| Formula | Symmetry | Method | Remark | Result |
|---|---|---|---|---|
| AgPd2Sn4 | R-3m | DFT-r2SCAN | doubtful | density of states within about 0.2 eV of the Fermi level 0.358 states/eV per atom |
| LaTiIr2Ga | I-4m2 | DFT-PBEsol | - | formation energy -0.76 eV per atom |